DFT results

At the r2SCAN+D3(BJ) level, SnGaBiTe (R3m, no. 160) shows a DOS near E_F (about ±0.4 eV) of 0.084 states/eV per atom.
According to HSE06 hybrid DFT, S substituting for O in RuO3 (P6322) (1 in 18) has a DOS near E_F (about ±0.4 eV) of 0.331 states/eV per atom.
At the DFT (PBEsol) level, a Fe substitutional on Co (next to 4 Ge and 4 Si) in Ni2Co2Ge3Si5 (Cm, no. 8) (25% Fe) shows a DOS near E_F (about ±0.4 eV) of 0.301 states/eV per atom.
According to DFT (PBEsol), a Pt substitutional on Rh (site 2 of 3) in Rh5FeMg4 (P4/mmm, no. 123) (5% Pt) (remark: doubtful) has a DOS near E_F (about ±0.4 eV) of 0.642 states/eV per atom.
At the r2SCAN+SOC level, a Ti substitutional on Hf in Nb2HfP (Cmcm, no. 63) (1 in 6) shows a DOS near E_F (about ±0.4 eV) of 0.479 states/eV per atom.
At the OFR2 level, GaZn2Ir2 (P4/mbm, no. 127) shows a DOS near E_F (about ±0.4 eV) of 0.286 states/eV per atom.
At the vdW-DF3-opt1 level, Al32WPd15 (Im-3m, no. 229) (remark: doubtful) shows a DOS near E_F (about ±0.4 eV) of 0.378 states/eV per atom.
At the HSE06 hybrid DFT level, a Li substitutional on Zn in ZnAgSrSi2 (I-4m2, no. 119) (1 in 5) shows a DOS near E_F (about ±0.4 eV) of 0.206 states/eV per atom.
According to HISS, Cr2Ti (Fd-3m, no. 227) has a DOS near E_F (about ±0.4 eV) of 0.360 states/eV per atom.
At the DFT (PBEsol) level, Mo substituting for Sn in Ti3Sn (Pm-3m) (1 in 8) shows a DOS near E_F (about ±0.4 eV) of 1.324 states/eV per atom.
According to r2SCAN meta-GGA, the neutral Ti self-interstitial in Ti4C2AsSe (P-6m2, no. 187) (32-atom cell) has a DOS near E_F (about ±0.4 eV) of 0.372 states/eV per atom.
According to DFT (PBEsol), Ga substituting for Cu in AuCu2Zn (Pmmm) (1 in 16) has a DOS near E_F (about ±0.4 eV) of 0.286 states/eV per atom.